- clean TiN(100) surface, reaction [CH2O3S]H* + RuO4 → [CH2O3S]ORuO2(OH)* at a full inhibitor layer of methanesulfonic acid (bound by MeSO3H → CH3SO3* + ½ H2; 5.6 per nm²), 1.78 nm² periodic slab model: r²SCAN+rVV10 (remark: not checked against measurements) reaction energy from the separated reactants to the adsorbed products -0.96 eV
- W (110), bare, reaction [C4H12NSi]* + MoCp2H2 → H* + [C4H12NSi]MoH(C5H5)2* (MoCp2H2 = bis(cyclopentadienyl)dihydridomolybdenum) at a full inhibitor layer of bis(dimethylamino)dimethylsilane (bound by SiMe2(NMe2)2 → SiC4H12N* + C2H6N*; 1.3 per nm²), at a gas pressure of 10 Pa, in a 1.48 nm² simulation cell: transition-state theory on optB88-vdW//r²SCAN+rVV10 (remark: not checked against measurements; from a constrained structure, not a true saddle; with estimated vibrations) common logarithm of the forward reaction rate coefficient (per second, from the adsorbed state) at 250 °C -15.0
- a-HfO₂ (6.7 OH/nm²), inhibitor layer of 1-octanethiol (bound by OctSH + OH* → C8H17S* + H2O), 1.19 nm² periodic slab model: HSE06-D3(BJ)//r²SCAN+rVV10 (remark: r2SCAN+rVV10 missed its lab check on layers' densities and losses; one patch of a glass that a learned potential made; the full layer is unfavourable at 200 °C and 100 Pa) saturation coverage, until sites run out or further molecules gain over 0.7 eV less than the first 2.5 molecules per nm²
- methylated amorphous SiO2 (a model of SiOCH), with 2.8 Si-CH3 and 1.4 OH per nm², carrying the product of Mo(CO)6 → Mo(CO)5* + CO, H2 adsorbed, at a gas pressure of 10 Pa, in a 1.45 nm² simulation cell: transition-state theory on r²SCAN+rVV10 (remark: not checked against measurements; one patch of a glass that a learned potential made; the slab may have a lower form) log10(θ) at adsorption-desorption equilibrium for the intact molecule, 250 °C, reactions ignored -7.4
- Ru (0001), bare, reaction [C4H9Si]H* + HfCl4 → [C4H9Si]HfCl3* + HCl at a full inhibitor layer of butylsilane (bound by SiH3(nBu) → SiC4H10* + H2; 6.3 per nm²), less one molecule per cell,, at a gas pressure of 10 Pa, in a 1.57 nm² simulation cell: transition-state theory on r²SCAN+rVV10 (remark: not checked against measurements; from a constrained structure, not a true saddle; the reference layer relaxed to a lower form; the top may be a constrained point on the way into the layer; with estimated vibrations) log10 of the forward prefactor in s⁻¹ at 250 °C, with the adsorbed state as the initial state 12.4, common logarithm of the forward reaction rate coefficient (per second, from the adsorbed state) at 250 °C -12.6
- bare Cu(111), reaction SiH3(NSi2H6) → SiH2(NSi2H6)* + H* at a full inhibitor layer of butanethiol (bound by BuSH → C4H9S* + ½ H2; 6.1 per nm²), 1.48 nm² cell, gas at 10 Pa: transition-state theory on optB88-vdW//r²SCAN+rVV10 (remark: not checked against measurements; a surface atom is drawn up, over an unknown barrier; from a constrained structure, not a true saddle; the final products' energy is unknown; with estimated vibrations) log₁₀ of the net reaction rate per surface site (s⁻¹) at 150 °C, side reactions ignored -30.4, log₁₀ of the net reaction rate per surface site (s⁻¹) at 250 °C, side reactions ignored -25.0, log₁₀ of the net reaction rate per surface site (s⁻¹) at 350 °C, side reactions ignored -21.3